DFT results

ordered Mg0.5Cd0.5As2 (space group F222, No. 22) | B1WC (remark: doubtful: it includes the strain energy of another functional's geometry) | E_mix (ref. CdAs2 and MgAs2, both I4122) -1.031 meV/atom